Calculated properties

formula; case; functional; remark; result
(100)-oriented Si0.5Ge0.5 with a bare surface (tilted dimers, p(2×2) superstructure); Cl atom (bonded to Si of the surface) of reacted SiH2Cl2 (split into ClH2Si (on Ge) and Cl (on Si)), at a coverage of 0.82/nm²; PBEsol ΔSCF on r2SCAN+rVV10 geometries; "not checked against measurements; one random arrangement of the alloy; other products may be lower"; core-level Cl 2p3/2 binding-energy shift (relative to Cl bonded to Si in gaseous SiH2Cl2) -2.59 eV
gaseous NbCl4(NEtMe); name: tetrachloro(ethylmethylamido)niobium; ωB97M-V without VV10//ωB97X-D3(BJ); -; dipole moment 5.18 D
rock-salt magnesia; niobium substitutional on magnesium, charge +1, spin 1, about D4h symmetry, nucleus: Nb with 6 O at 2.11 to 2.18 Å, part of the defect and with the most spin; PBEsol on HSE06 geometries; "transition-metal guests' couplings missed their lab check; the orbital term is left out, and may be large"; axial ⁹³Nb hyperfine coupling b (A∥ = a + 2b) 47.4 MHz
amorphous oxide of In and Zn in the atomic ratio 2:1; "In atom (neighbours O at 2.02, 2.27, 2.27 and 2.30 Å; H at 1.77 Å; nearest metal In at 3.01 Å; 1.77 Å from the defect) at an O vacancy holding one H (charge -1; as H on metal; the missing O was bonded to 3 In and 1 Zn; nearest metals In at 1.8 Å, In at 2.3 Å, Zn at 2.7 Å, In at 3.7 Å and In at 3.8 Å)"; HSE06 on r2SCAN geometries; "such values missed their lab check, which had only other elements; a learned potential made the glass; it may ionize in a larger cell; metals trap two of the electrons, and in HSE06 such forms are almost never as stable as charge +1"; "quadrupole coupling C_Q of ¹¹⁵In -463 MHz; field-gradient asymmetry η 0.28"
BSG dielectric containing four boron atoms per 15 silicon atoms (represented by Si30B8O72); one NH3 molecule, at rest in the deepest energy well of a single cell, centered 2.13 Å from the closest atom of the undisturbed matrix, with a closest contact of 1.64 Å between N and B; r2SCAN+rVV10; the glass is a bond-switching model; "harmonic wavenumber of the guest with the glass held still (highest mode) 3510 cm-1; harmonic wavenumber of the guest with the glass held still (2nd highest mode) 3460 cm-1; harmonic wavenumber of the guest with the glass held still (3rd highest mode) 3370 cm-1; harmonic wavenumber of the guest with the glass held still (4th highest mode) 1640 cm-1; harmonic wavenumber of the guest with the glass held still (5th highest mode) 1620 cm-1; harmonic wavenumber of the guest with the glass held still (6th highest mode) 1380 cm-1"
reaction Ru(cymene)(tmm)* → Ru(CH2C(CH)CH2)(cymene)* + H* on Ru(0001) precovered with 3.8 NH per nm²; 1.59 nm² cell, cymene: p-cymene, tmm: trimethylenemethane; harmonic transition-state theory on rev-vdW-DF2; "this method missed its lab check on clean surfaces' barriers; may be too fast, as any rise to the separated fragments isn't counted"; "log10 of the forward rate constant in s⁻¹ (200 °C) 9.3; log10 of the forward rate constant in s⁻¹ (300 °C) 10.1; log10 of the forward rate constant in s⁻¹ (400 °C) 10.6"
gas-phase dissociative ionization Pd(NH2)(acac) + e⁻ → Pd(NH2) + acac⁺ (rearranged) + 2 e⁻; acac: acetylacetonato; B2GP-PLYP-D3(BJ)//ωB97X-D3(BJ); not checked against measurements; thermochemical threshold energy at 0 K 11.42 eV
surface reaction Si2H6(a) → 2 SiH3(a) on Si-terminated TaSi2 (10-12) precovered with 6.5 I per square nanometre; in-plane cell area 1.53 nm²; RPBE//rev-vdW-DF2; "the surface itself rearranges; the layer rearranges into a higher form than its reference, and a lower one may exist; the search may have missed a lower arrangement of the layer; any barrier to entering the layer is left out; no saddle, and the path may rise further"; energy of the proposed path's top relative to the gas-phase reactant 2.96 eV